Calculations on ordered Sn₀.₂₅Ge₀.₇₅ [P4̄m2] with optB88-vdW yield an electronic density of states near the Fermi level (within about 0.2 eV) of 0.081 states/eV per atom.

With PET-OMat-S (machine-learned potential), we obtain for HfFe5Sn2Ge2 [Cm] (+3% biaxial strain in the (100) plane, other dimensions held) a ΔE vs. the undeformed cell of 19.73 meV per atom and an average in-plane stress (tensile positive) of 6.061 GPa.

Calculations on HfGeSi2O8 [I-4m2] with PBE0@PBE yield a calculated E_g of 3.62 eV.

Calculations on CoAg [P-6m2] (-3% uniaxial strain along [11-20]) with GGA-PBE yield an avg. transverse strain ε_T of 0.943 %.

Calculations on ordered In₀.₅Ga₀.₅S₀.₅Se₀.₅ [P6̄m2] with PBE+D3(BJ) yield a m_e* of 0.13 m_0.

With GGA-PBE, we obtain for A15 V₃Sn ((001) in-plane biaxial strain of +0.5%) a density of 7.349 g/cm3, a mean nearest-neighbour distance of 2.538 Å, a distance from vanadium to the closest atom in its first coordination shell of 2.458 Å, a maximum distance from V to its first-shell neighbors of 3.056 Å and an out-of-plane strain normal to (001) of -0.634 %.

Calculations on NaScO₂ [I4₁/amd] with MACE-MPA-0 (machine-learned potential) (remark: without LO-TO splitting) yield an ω_max(Γ) of 452 cm⁻¹.

Experiment gives In0.5Al0.5N (alloy, wurtzite, P63mc) an optical gap of 2.56 eV (film, sputtered on sapphire, degenerate n-type 10^20-10^21 cm-3, Burstein-Moss shifted). Calculations on ordered In₀.₅Al₀.₅N [P3m1] (using the InGaN₂ cell parameters) with B3LYP yield a calculated minimum direct band gap of 2.422 eV.